Simulation summary

[r2SCAN] (001) Ta16Li15NaO48 surface [P-1] (remark: may be polar): surface energy γ = 0.90 J/m2
[r2SCAN] (111) SnHf2 surface [I4/mcm]: surface energy γ = 1.55 J/m2
[r2SCAN] (110) Sn3AuSr surface [I4mm]: surface energy γ = 0.49 J/m2
[r2SCAN] (10-1) Al18Ni9Mn8Ti surface [C2/m]: surface energy γ = 1.94 J/m2
[r2SCAN] (11-20) ordered UGa0.5Al1.5 surface [R-3m]: surface energy γ = 1.46 J/m2
[r2SCAN] (131) Cd2PdLa surface [Cmcm]: surface energy γ = 1.01 J/m2
[r²SCAN+rVV10] CuAu-ordered InAlAs2 [P-4m2], (001) surface: surface energy γ = 1.02 J/m2
[r2SCAN] (100) Ba4OF6 surface [P42/nmc]: surface energy γ = 0.48 J/m2
[r2SCAN] (22-1) SnZn16Si7O40 surface [Cm]: surface energy γ = 0.68 J/m2
[r2SCAN] (201) NbTa2B2 surface [P4/mbm]: surface energy γ = 3.10 J/m2
[r²SCAN+rVV10] (013) Y2Te2S surface [Fddd]: surface energy γ = 0.57 J/m2
[r2SCAN] (100) CuGeAsSe surface [Pmn21]: surface energy γ = 0.45 J/m2
[r2SCAN] (112) CoFeP surface [Pnma]: surface energy γ = 1.68 J/m2
[r2SCAN] (021) NiFe2 surface [Cmcm]: surface energy γ = 2.60 J/m2
[r2SCAN] CoIn16Si15O48 [P312], (11-1) surface: surface energy γ = 1.07 J/m2
[r2SCAN] (0001) Nb2Ba4O9 surface [P63/m]: surface energy γ = 0.66 J/m2